Within PBE+D3(BJ), the neutral Hᵢ defect in HfZrSe₂Te₂ (P3m1) (24 atoms per supercell) is found to have a largest host-atom relaxation distance of 0.220 Å.